{"formula": "ZrW2N4", "sg": "Pbcn", "case": "no spin", "xc": "r²SCAN", "calculated energy band gap [eV]": 0.8}
{"formula": "PtS (platinous sulfide)", "sg": "P4_2/mmc, No. 131", "observed": "optical gap 0.8 eV (tetragonal, B17, polycrystal)", "xc": "G0W0 with spin-orbit coupling", "calculated energy band gap [eV]": 1.3}
{"formula": "AgGaTeS", "sg": "Cc", "xc": "r²SCAN", "calculated energy band gap [eV]": 1.1}
{"formula": "ordered Cd0.5Zn0.5SnAs2", "sg": "I-4, No. 82", "xc": "HSE06", "calculated energy band gap [eV]": 0.3}
{"formula": "SrCd3O4", "sg": "R-3c", "xc": "PBE0", "calculated energy band gap [eV]": 1.7}
{"formula": "TaTiNdO6", "sg": "C2, No. 5", "xc": "r2SCANh", "remark": "4f levels left out", "calculated energy band gap [eV]": 4.8}
{"formula": "BiRbO2", "sg": "Pbcm, No. 57", "xc": "DD-RSH-CAM with spin-orbit coupling", "calculated energy band gap [eV]": 4.9}
{"formula": "AlBiLuTe3", "sg": "P-3m1, No. 164", "xc": "HSE06 with spin-orbit coupling", "calculated energy band gap [eV]": 0.3}
{"formula": "Te3Se3", "sg": "R3, No. 146", "observed": "Se0.5Te0.5 (alloy, P3121): optical gap 0.75 eV (approximate, nominal composition, optical absorption)", "xc": "HSE06 with spin-orbit coupling", "calculated energy band gap [eV]": 1.4}
{"formula": "InNaGeSe4", "sg": "I-4, No. 82", "xc": "DD-r2SCANH with spin-orbit coupling", "calculated energy band gap [eV]": 3.1}
{"formula": "BiBeCs4As", "sg": "P2_1/m, No. 11", "xc": "HSE06", "calculated energy band gap [eV]": 1.4}
{"formula": "orthorhombic I titanium(IV) oxide", "observed": "band gap 3.2 eV (brookite)", "xc": "HSE06", "calculated energy band gap [eV]": 3.6}
{"formula": "Zr2MgO5", "sg": "Cmcm, No. 63", "xc": "DD-RSH-CAM with spin-orbit coupling", "calculated energy band gap [eV]": 7.8}
{"formula": "ZnGe5As2", "sg": "P-4m2, No. 115", "xc": "r2SCANh", "calculated energy band gap [eV]": 0.2}
{"formula": "NaNiCrP2O8", "sg": "Cm, No. 8", "xc": "r2SCAN+U", "calculated energy band gap [eV]": 2.8}
{"formula": "ScLaP2O2N4", "sg": "C2/c, No. 15", "xc": "HSE06", "calculated energy band gap [eV]": 4.2}
{"formula": "WTiYO5N", "sg": "Pna2_1, No. 33", "xc": "HSEsol", "calculated energy band gap [eV]": 3.4}
{"formula": "Cd5Nb3Zr2", "sg": "Amm2, No. 38", "xc": "r²SCAN", "calculated energy band gap [eV]": 0.0}
{"formula": "ordered RbGa0.5Al0.5Sn2", "sg": "C2, No. 5", "xc": "HSE06", "calculated energy band gap [eV]": 0.7}
{"formula": "Sc4As3Te", "sg": "Cmmm, No. 65", "xc": "r2SCAN+rVV10", "calculated energy band gap [eV]": 0.0}
{"formula": "Lu2O3", "sg": "Ia-3", "observed": "band gap 5.8 eV (cubic)", "xc": "r²SCAN", "calculated energy band gap [eV]": 4.1}
{"formula": "Bi2(CO3)3", "sg": "Cm", "xc": "rev-vdW-DF2", "calculated energy band gap [eV]": 2.6}
{"formula": "BaSbTe3", "sg": "P2_1/c, No. 14", "xc": "HSE06", "calculated energy band gap [eV]": 0.0}
{"formula": "Cd2Ga4SiP4S4", "sg": "P-4", "xc": "TASK", "calculated energy band gap [eV]": 2.4}
{"formula": "ZnMg2N2", "sg": "I4/mmm, No. 139", "xc": "HSEsol", "calculated energy band gap [eV]": 2.5}
{"formula": "PtI2 (platinous iodide)", "sg": "R-3, No. 148", "xc": "r²SCAN", "calculated energy band gap [eV]": 1.3}
{"formula": "AlAuTe2", "sg": "I-42d, No. 122", "xc": "HSE06", "calculated energy band gap [eV]": 1.1}
{"formula": "Ti2TeO6", "sg": "C2, No. 5", "xc": "r2SCAN+rVV10", "calculated energy band gap [eV]": 1.9}
{"formula": "Ta3SiO6", "sg": "R-3, No. 148", "xc": "r2SCANh", "calculated energy band gap [eV]": 1.6}
{"formula": "C15 Laves phase Pd2Ba", "sg": "Fd-3m, No. 227", "xc": "r2SCAN+rVV10", "calculated energy band gap [eV]": 0.0}
{"formula": "PdF2-type nickelous fluoride", "sg": "Pa-3, No. 205", "observed": "NiF2 (P42/mnm): band gap 9.0 eV", "xc": "HSE06", "calculated energy band gap [eV]": 5.9}
{"formula": "SrGe2O5", "sg": "P-1, No. 2", "xc": "HSE06", "calculated energy band gap [eV]": 4.3}